{"compound": "(101)-oriented SiO2 in the alpha-cristobalite phase with 4.9 surface F atoms per nm²", "system": "etch step (*O)3SiF + H(g) → (*O)2SiF• + *OH (H• breaking the Si-O back bond, from the O side), in-plane cell area of 1.63 nm²", "method": "RPBE//r²SCAN+rVV10", "remark": "r2SCAN+rVV10 missed its lab check on barriers; a lower path may exist; semilocal DFT tends to lower or remove radicals' barriers", "activation barrier (from the adsorbed state) [eV]": 1.49, "transition-state energy (relative to the separated reactants) [eV]": 1.57, "reverse barrier [eV]": 0.62, "overall barrier (largest rise from any state to a later one) [eV]": 1.57}
{"compound": "amorphous HfOF2 (a-HfOF2)", "system": "ligand transfer F* + BCl3 → Cl* + BFCl2, which hands Cl to a top Hf atom (originally bonded to 6 F), cell area 1.39 nm²", "method": "rev-vdW-DF2//r²SCAN+rVV10", "remark": "r2SCAN+rVV10 missed its lab check on barriers; a lower path may exist; one site of one small amorphous model; the barrier may be largely the molecule's release from another site", "activation barrier (from the adsorbed state) [eV]": 0.42, "transition-state energy (relative to the separated reactants) [eV]": -0.01, "reverse barrier (from the adsorbed products) [eV]": 0.53}
{"compound": "pristine Al(111) surface", "system": "reaction WCl5 → WCl4* + Cl* (dissociative adsorption), surface supercell of 1.10 nm²", "method": "r²SCAN+rVV10", "remark": "this method missed its lab check on barriers", "activation barrier (from the adsorbed state) [eV]": 0.15, "transition-state energy (relative to the separated reactants) [eV]": -2.75, "reverse barrier [eV]": 0.46}
{"compound": "β-Si3N4(0001) with 6.0 NH2 and 6.0 NH per nm²", "system": "reaction N-H* + Ta(NtBu)(NEt2)3 → N-Ta(NHtBu)(NEt2)3* (addition across a double bond), 1.50 nm² cell", "method": "rev-vdW-DF2//r²SCAN+rVV10", "remark": "not checked against measurements", "activation barrier (from the adsorbed state) [eV]": 1.71, "transition-state energy (relative to the separated reactants) [eV]": 0.84, "reverse barrier [eV]": 0.30, "overall barrier (largest rise from any state to a later one) [eV]": 1.71}
{"compound": "chlorinated monoclinic HfO2(-111), with 9.2 Cl per nm²", "system": "ligand transfer Cl* + HI → I* + HCl, which hands I to a top Hf atom (originally bonded to 4 O and 3 Cl), 1.31 nm² cell", "method": "ωB97M-V//r²SCAN+rVV10", "remark": "r2SCAN+rVV10 missed its lab check on barriers; a lower path may exist; includes the strain of a crowded layer; the saddle may be that of another motion", "activation barrier (from the adsorbed state) [eV]": 1.63, "transition-state energy (relative to the separated reactants) [eV]": 1.35}
{"compound": "otherwise H-covered Ge(110)", "system": "reaction GeH3SiH3(g) → GeH2SiH3* + H* (dissociative adsorption) at two bonded surface atoms (bare Ge and bare Ge), 1.36 nm² cell", "method": "r²SCAN+rVV10", "remark": "this method missed its lab check on barriers", "activation barrier (from the adsorbed state) [eV]": 0.68, "transition-state energy (relative to the separated reactants) [eV]": 0.23, "reverse barrier [eV]": 2.07, "overall barrier (largest rise from any state to a later one) [eV]": 0.68}
{"compound": "fluorine-passivated Si(100)-2×1 surface with one fluorine atom on each dimer atom", "system": "etch step F(g) → F (on the site's own Si), with the surface's Si-Si parted (the first reaction of F• near the Si-Si dimer bond of (*Si)2(*SiF)SiF; biaxially strained by -2%), in-plane cell area of 1.14 nm²", "method": "RPBE//r²SCAN+rVV10", "remark": "r2SCAN+rVV10 missed its lab check on barriers; a barrierless path may exist; another bond may react more easily; semilocal DFT tends to lower or remove radicals' barriers; the etchant has already bound at the start; the saddle may be that of another motion", "activation barrier (from the start of the path) [eV]": 0.35, "transition-state energy (relative to the separated reactants) [eV]": -2.77}
{"compound": "As2Se3 in non-crystalline form", "system": "reaction As-Se + H2 → As-H + H-Se of one molecule with one As-Se bond, reaction at the bond whose TS lies lowest of those examined", "method": "PBE0-D3(BJ) on r²SCAN+rVV10 geometries", "remark": "barely checked against measurements; a learned potential made the glass; probably about 0.2 eV too low, to judge by coupled cluster on molecules", "activation barrier (from the molecule's lowest state beside the bond) [eV]": 1.00}
{"compound": "bare rutile GeO2(110) slab", "system": "etch step *Ge + *OH + HCl(g) → *Ge-Cl + H2O(g) (HCl turning OH into H2O; once the site has reacted with 1 HCl), in-plane cell area of 1.07 nm²", "method": "RPBE//r²SCAN+rVV10", "remark": "not checked against measurements; sensitive to the slab's thickness", "activation barrier (from the adsorbed state) [eV]": 0.18, "transition-state energy (relative to the separated reactants) [eV]": 0.26, "reverse barrier (from the adsorbed products) [eV]": 0.14}
{"compound": "five-coordinate site of GaF3(01-12)", "system": "ligand transfer F* + Al(C2H5)3 → C2H5* + AlF(C2H5)2, which hands C2H5 to a top Ga atom (originally bonded to 5 F), cell area 2.01 nm²", "method": "r²SCAN+rVV10", "remark": "this method missed its lab check on barriers; a lower path may exist", "activation barrier (from the adsorbed state) [eV]": 0.38, "transition-state energy (relative to the separated reactants) [eV]": -2.44, "reverse barrier (from the adsorbed products) [eV]": 0.48}
{"compound": "hydrogen-passivated germanium (110) surface outside the reaction site", "system": "reaction F* + H* → HF(g) (recombinative desorption) at two top atoms that face each other across a trough (Ge-F and Sn-H), surface supercell of 1.36 nm²", "method": "RPBE//r²SCAN+rVV10", "remark": "r2SCAN+rVV10 missed its lab check on barriers", "activation barrier [eV]": 1.00, "reverse barrier (from the adsorbed products) [eV]": 0.07, "overall barrier (largest rise from any state to a later one, desorption included) [eV]": 1.10}
{"compound": "(010)-oriented β-Ga2O3 with a hydroxylated surface, 5.8 terminal and 5.8 bridge-bonded OH per nm²", "system": "reaction OH* + H2S → SH* + H2O (surface group's replacement), surface supercell of 1.37 nm²", "method": "rev-vdW-DF2//r²SCAN+rVV10", "remark": "not checked against measurements; the barrier may be largely the molecule's release from another site", "activation barrier (from the adsorbed state) [eV]": 0.35, "transition-state energy (relative to the separated reactants) [eV]": -0.16, "reverse barrier (from the adsorbed products) [eV]": 0.40, "overall barrier (largest rise from any state to a later one, desorption included) [eV]": 0.41}
{"compound": "α-PdCl2 (110)", "system": "ligand transfer Cl* + Hacac → acac* + HCl, which hands acac to a top Pd atom (originally bonded to 4 Cl), cell area 1.55 nm²", "method": "r²SCAN+rVV10", "remark": "this method missed its lab check on barriers; a lower path may exist; the saddle may be that of another motion", "activation barrier (from the adsorbed state) [eV]": 2.47, "transition-state energy (relative to the separated reactants) [eV]": 1.82, "reverse barrier (from an intermediate) [eV]": 0.04}
{"compound": "hydroxylated monoclinic ZrO2(-111), with 4.5 bridging OH per nm²", "system": "reaction O-AlEt2* + H2O → O-AlEt(OH)* + C2H6 (co-reactant's ligand exchange; following O-H* + AlEt3 → O-AlEt2* + C2H6; the grafted Al is bonded to two O of the surface), simulation cell of area 1.33 nm²", "method": "rev-vdW-DF2//r²SCAN+rVV10", "remark": "r2SCAN+rVV10 missed its lab check on barriers; a higher saddle may lie on the way; a lower path may exist; the barrier may be largely the molecule's release from another site", "activation barrier (from the adsorbed state) [eV]": 1.61, "transition-state energy (relative to the separated reactants) [eV]": 0.34}
{"compound": "clean InAs(111)B-2×2", "system": "reaction PH2C(CH3)3(g) → PHC(CH3)3* + H* (dissociative adsorption) at two atoms of one trimer (bare As and bare As), 1.92 nm² cell", "method": "rev-vdW-DF2//r²SCAN+rVV10", "remark": "r2SCAN+rVV10 missed its lab check on barriers; a lower path may exist", "activation barrier (from the adsorbed state) [eV]": 1.31, "transition-state energy (relative to the separated reactants) [eV]": 0.93, "reverse barrier [eV]": 1.15, "overall barrier (largest rise from any state to a later one) [eV]": 1.31}
{"compound": "InGaZnO4 in non-crystalline form", "system": "reaction Zn-O + H2S → Zn-SH + H-O of one molecule with one Zn-O bond, reaction at the bond whose TS lies lowest of those examined", "method": "r²SCAN+rVV10", "remark": "barely checked against measurements; a learned potential made the glass; probably about 0.2 eV too low, to judge by coupled cluster on molecules; the search is unsure in glasses with a metal; the molecule may have easier ways to react; the attacked bond doesn't fully break; includes the molecule's move from another atom, where it may react more easily", "activation barrier (from the molecule's lowest state beside the bond) [eV]": 0.19}
{"compound": "Al3O3N in non-crystalline form", "system": "reaction Al-N + NH3 → Al-NH2 + H-N of one molecule with one Al-N bond, for a representative 1.91 Å bond between the Al under attack (bound to 1 O, 3 N) and the leaving-group N (bound to 4 Al, at 87°, 113° and 114° to the bond)", "method": "r²SCAN+rVV10", "remark": "barely checked against measurements; a learned potential made the glass; other bonds change too; probably about 0.2 eV too low, to judge by coupled cluster on molecules; the search is unsure in glasses with a metal; includes the molecule's move from another atom, where it may react more easily; the attacked bond doesn't fully break", "activation barrier (from the molecule's lowest state beside the bond) [eV]": 1.48}
{"compound": "Ta2O5 in non-crystalline form", "system": "reaction Ta-O + H2S → Ta-SH + H-O of one molecule with one Ta-O bond, one scissile bond of 1.84 Å selected for a low-lying transition state, with 6 O around the target Ta and 2 Ta around the leaving O, whose other bond is at 141° to it", "method": "PBE0-D3(BJ) on r²SCAN+rVV10 geometries", "remark": "barely checked against measurements; a learned potential made the glass; other bonds change too; probably about 0.2 eV too low, to judge by coupled cluster on molecules; the search is unsure in glasses with a metal; includes the molecule's move from another atom, where it may react more easily; the attacked bond doesn't fully break; a higher saddle may lie on the way", "activation barrier (from the molecule's lowest state beside the bond) [eV]": 0.72}
{"compound": "(100) HfF4 surface", "system": "ligand transfer F* + TiCl4 → Cl* + TiFCl3, which hands Cl to a top Hf atom (originally bonded to 6 F; already with 1 Cl in place of as many F), cell area 1.52 nm²", "method": "rev-vdW-DF2//r²SCAN+rVV10", "remark": "r2SCAN+rVV10 missed its lab check on barriers; a lower path may exist; the barrier may be largely the molecule's release from another site", "activation barrier (from the adsorbed state) [eV]": 1.01, "transition-state energy (relative to the separated reactants) [eV]": 0.48, "reverse barrier (from the adsorbed products) [eV]": 0.59}
{"compound": "clean GaAs(111)B-2×2", "system": "reaction H2O(g) → OH* + H* (dissociative adsorption) at two atoms of one trimer (bare As and bare As), 1.66 nm² cell", "method": "HSE06-D3(BJ)//r²SCAN+rVV10", "remark": "r2SCAN+rVV10 missed its lab check on barriers", "activation barrier (from the adsorbed state) [eV]": 2.73, "transition-state energy (relative to the separated reactants) [eV]": 2.46, "overall barrier (largest rise from any state to a later one) [eV]": 2.73}
{"compound": "Si0.5Ge0.5(100)-(2×1) with its dimer atoms each bearing one F", "system": "etch step (*Ge)GeF3 + *Ge-F → *Ge + *Ge + GeF4(g) (GeF4 leaving, with a neighbour's F; once the site has reacted with 2 F2), cell area 1.22 nm²", "method": "HSE06-D3(BJ)//r²SCAN+rVV10 with a ωB97M-V cluster correction", "remark": "r2SCAN+rVV10 missed its lab check on barriers; a higher saddle may lie on the way; one random arrangement of the alloy; the saddle covers only a later part of the step", "activation barrier [eV]": 1.83, "overall barrier (largest rise from any state to a later one, desorption included) [eV]": 1.84}
{"compound": "pristine Cu(111) surface", "system": "reaction BH3 → BH2* + H* (dissociative adsorption), surface supercell of 0.88 nm²", "method": "RPBE//r²SCAN+rVV10", "remark": "r2SCAN+rVV10 missed its lab check on barriers", "activation barrier (from the adsorbed state) [eV]": 0.58, "transition-state energy (relative to the separated reactants) [eV]": -0.22, "reverse barrier [eV]": 0.12}
{"compound": "hydroxylated α-Al2O3(0001), with 15.3 bridging OH per nm²", "system": "reaction Cr(CO)6 → Cr(CO)5* + CO (neutral ligand's displacement), 1.37 nm² cell", "method": "RPBE//r²SCAN+rVV10", "remark": "not checked against measurements; the saddle may be that of another motion", "activation barrier (from the adsorbed state) [eV]": 1.85, "transition-state energy (relative to the separated reactants) [eV]": 2.03, "reverse barrier (largest rise from a minimum to a saddle) [eV]": 0.24, "overall barrier (largest rise from any state to a later one, desorption included) [eV]": 2.01}
{"compound": "zinc-blende-structure ZnS(110) with one H2S on each top Zn, two intact for every one split into SH and H", "system": "reaction S-H* + InMe3 → S-InMe2* + CH4 (first ligand exchange), surface supercell of 1.22 nm²", "method": "HSE06-D3(BJ)//r²SCAN+rVV10", "remark": "r2SCAN+rVV10 missed its lab check on barriers", "activation barrier (from the adsorbed state) [eV]": 0.29, "transition-state energy (relative to the separated reactants) [eV]": -0.68, "reverse barrier (from the adsorbed products) [eV]": 2.28, "overall barrier (largest rise from any state to a later one, desorption included) [eV]": 0.29}
{"compound": "W(110) with 5.3 Cl/nm² on the terrace", "system": "etch step *WOCl2 + *Cl → WOCl3(g) (the W is an adatom, and takes Cl from the terrace), cell area 1.13 nm²", "method": "RPBE//r²SCAN+rVV10", "remark": "not checked against measurements; a higher saddle may lie on the way; the saddle may be that of another motion", "activation barrier [eV]": 0.34, "reverse barrier (from the adsorbed products) [eV]": 0.36}
{"compound": "otherwise H-covered (11-20) surface of 4H-SiC", "system": "reaction H(g) + F* → HF(g) (abstraction by a radical) at a surface Si atom, neighbouring C atom carrying H, lateral cell area 1.07 nm²", "method": "r²SCAN+rVV10", "remark": "this method missed its lab check on barriers; a barrierless path may exist; a lower path may exist", "activation barrier (from the adsorbed state) [eV]": 1.61, "transition-state energy (relative to the separated reactants) [eV]": 1.54, "reverse barrier (from the adsorbed products) [eV]": 1.15, "overall barrier (largest rise from any state to a later one, desorption included) [eV]": 1.61}
{"compound": "α-AlF3(01-12) at its sixfold site", "system": "ligand transfer F* + BBr3 → Br* + BFBr2, which hands Br to a top Al atom (originally bonded to 6 F), 1.92 nm² cell", "method": "r²SCAN+rVV10", "remark": "this method missed its lab check on barriers", "activation barrier (from the adsorbed state) [eV]": 0.62, "transition-state energy (relative to the separated reactants) [eV]": -0.52, "reverse barrier (from the adsorbed products) [eV]": 0.86}
{"compound": "(100) LiF surface", "system": "ligand transfer F* + BCl3 → Cl* + BFCl2, which hands Cl to a top Li atom (originally bonded to 5 F), cell area 1.18 nm²", "method": "rev-vdW-DF2//r²SCAN+rVV10", "remark": "r2SCAN+rVV10 missed its lab check on barriers; a lower path may exist; the saddle may be that of another motion", "activation barrier (from the adsorbed state) [eV]": 0.48, "transition-state energy (relative to the separated reactants) [eV]": -0.14, "reverse barrier (from the adsorbed state) [eV]": 0.37}
{"compound": "H-covered Si0.25Ge0.75(001)-2×1, strained to the lattice of Si (−3.0%)", "system": "reaction H* + H* → H2(g) (recombinative desorption) at neighbouring atoms of two dimers in one row (Si-H and Si-H), simulation cell of area 2.36 nm²", "method": "r²SCAN+rVV10", "remark": "this method missed its lab check on barriers; one random arrangement of the alloy", "activation barrier [eV]": 2.38, "reverse barrier (from the adsorbed products) [eV]": 0.04, "overall barrier (largest rise from any state to a later one, desorption included) [eV]": 2.39}
{"compound": "otherwise H-covered diamond(111)", "system": "reaction SiH2(g) → SiH2* (addition to dangling bonds; the Si atom bridges the two sites) at two neighbouring top atoms (bare C and bare C), 0.88 nm² cell", "method": "r²SCAN+rVV10", "remark": "this method missed its lab check on barriers; a lower path may exist; a spin crossing wasn't calculated", "activation barrier (from the adsorbed state) [eV]": 0.09, "reverse barrier [eV]": 1.38}
{"compound": "H-terminated AlN(0001) apart from the reaction site", "system": "reaction C2H5* + H* → C2H6(g) (recombinative desorption) at two neighbouring top atoms (Al-C2H5 and Al-H), θ_H = 0.75 ML, cell area 1.00 nm²", "method": "r²SCAN+rVV10", "remark": "this method missed its lab check on barriers; the saddle covers only part of the step", "activation barrier [eV]": 2.73, "overall barrier (largest rise from any state to a later one, desorption included) [eV]": 2.77}
{"compound": "H-passivated GaP(001) with a 2×2 reconstruction", "system": "reaction Ga(CH3)3(g) + H* → Ga(CH3)2* + CH4(g) (exchange with a surface group; the molecule's C atom bonds to the surface group's H atom, and the rest of the molecule stays on the surface) at a surface P atom, each dimer carrying one hydrogen atom, supercell area 1.18 nm²", "method": "HSE06-D3(BJ)//r²SCAN+rVV10", "remark": "not checked against measurements", "activation barrier (from the adsorbed state) [eV]": 0.96, "transition-state energy (relative to the separated reactants) [eV]": -0.09, "overall barrier (largest rise from any state to a later one, desorption included) [eV]": 0.96}